Computed values

formula & space group & case & method & remark & result \\
\hline
F11 Ge2 Sr1 & No. 46 & - & r²SCAN & has imaginary modes; without LO-TO splitting & top zone-centre optical mode 714 cm^-1 \\
Sb4 Ta5 & No. 87 & - & r²SCAN & - & Ta root mean square displacement (1D RMSD) at 298 K 0.064 angstrom; Sb root mean square displacement (1D RMSD) at 298 K 0.068 angstrom \\
beta-CaGe$_2$ & - & electrons in the conduction band & r2SCAN with spin–orbit coupling & The undoped crystal's own electrons and holes change the coefficient by 10 μV/K or more up to 10²¹ per cm³ at 300 K, up to 10²¹ at 600 K and up to 10²¹ at 900 K, and the second set's often at heavier doping and lower temperature too. Those values hang on the overlap, and on giving electrons and holes the same relaxation time. r2SCAN can close a real gap. HSE06 gives these bands no gap & thermoelectric power at 600 K and a carrier density of 1e+18 cm⁻³ -65 μV K⁻¹; thermoelectric power at 600 K and a carrier density of 1e+19 cm⁻³ -66 μV K⁻¹; thermoelectric power at 600 K and a carrier density of 1e+20 cm⁻³ -71 μV K⁻¹; thermoelectric power at 600 K and a carrier density of 1e+21 cm⁻³ -74 μV K⁻¹ \\
ordered CuIn$_{0.5}$Ga$_{0.5}$Se$_2$ & No. 121 & calculated at 300 K & r²SCAN & - & κ$_{ph}$ 6.9 W/m-K; phonon thermal conductivity of the isotopically pure crystal 6.9 W/m-K; phonon thermal conductivity for a grain size of 100 nm 2.7 W/m-K; lattice thermal diffusivity (D$_{lat}$) 4.0 mm²/s; volumetric heat capacity at constant volume 1.71 MJ/(m³ K); heat-capacity-weighted anharmonic linewidth (% of frequency) 2.8 \\
wurtz-kesterite Li$_2$ZnSnSe$_4$ & - & positive charge carriers (holes) & r2SCAN with spin–orbit coupling & - & thermoelectric power at 300 K and a carrier density of 1e+18 cm⁻³ 509 μV K⁻¹; thermoelectric power at 300 K and a carrier density of 1e+19 cm⁻³ 317 μV K⁻¹; thermoelectric power at 300 K and a carrier density of 1e+20 cm⁻³ 159 μV K⁻¹; thermoelectric power at 300 K and a carrier density of 1e+21 cm⁻³ 47 μV K⁻¹ \\
As1 Ir1 Se1 & No. 29 & positive charge carriers (holes) & HSE06 with spin–orbit coupling & - & thermoelectric power at 900 K and a carrier density of 1e+18 cm⁻³ 747 μV K⁻¹; thermoelectric power at 900 K and a carrier density of 1e+19 cm⁻³ 549 μV K⁻¹; thermoelectric power at 900 K and a carrier density of 1e+20 cm⁻³ 352 μV K⁻¹; thermoelectric power at 900 K and a carrier density of 1e+21 cm⁻³ 166 μV K⁻¹ \\
Ge1 Te1 & No. 62 & - & HSE06 with spin–orbit coupling & - & σ$_a$/τ (undoped, 300 K) 0.00043 ×10¹⁸ per Ω m s; σ$_a$/τ (undoped, 600 K) 0.12 ×10¹⁸ per Ω m s; σ$_a$/τ (undoped, 900 K) 1.0 ×10¹⁸ per Ω m s; intrinsic b-axis conductivity per unit relaxation time (σ$_b$/τ) at T = 300 K 0.00016 ×10¹⁸ per Ω m s; intrinsic b-axis conductivity per unit relaxation time (σ$_b$/τ) at T = 600 K 0.047 ×10¹⁸ per Ω m s; intrinsic b-axis conductivity per unit relaxation time (σ$_b$/τ) at T = 900 K 0.42 ×10¹⁸ per Ω m s \\
M-NdNbO$_4$ & - & - & r²SCAN & - & electron Fröhlich coupling constant 3.10; electron polaron binding energy 196 meV; electron polaron effective mass 2.5 m₀; Fröhlich coupling constant α for holes 4.05; hole-polaron binding energy E$_b$ 261 meV; average LO phonon energy 61 meV \\
Cu1 Ni1 O2 & No. 12 & - & r2SCAN+U & - & Cu root mean square displacement (1D RMSD) at 0 K 0.039 angstrom; Ni root mean square displacement (1D RMSD) at 0 K 0.038 angstrom; O root mean square displacement (1D RMSD) at 0 K 0.053 angstrom \\
As2 La1 Pt2 Sr1 & No. 164 & - & r²SCAN & - & electron-phonon resistivity at 300 K 25.0 μΩ cm \\
ordered BeSnAs$_{1.5}$P$_{0.5}$ & No. 5 & calculated at 600 K & r²SCAN & - & κ$_L$ along a 10 W/m-K; b-direction phonon thermal conductivity k$_{ph}$ 11 W/m-K; κ$_L$ along c 11 W/m-K \\
trigonal Cr$_2$S$_3$ & - & calculated at 600 K & r²SCAN & - & a-axis lattice thermal conductivity of a single 100 nm grain 5.1 W/m-K; lattice thermal conductivity along the b axis within a single 100 nm grain 5.1 W/m-K; lattice contribution to the thermal conductivity along c within one grain of size 100 nm 3.2 W/m-K \\